First-principles data

A (111)-oriented surface of antifluorite dilithium selenide (6.9 Å slab) was studied in LDA, where its electron affinity equals 1.63 eV.
The (110) surface of zinc-blende TiC (F-43m) (8.3 Å film) was studied in GGA-PBE, where its electron affinity equals 3.33 eV.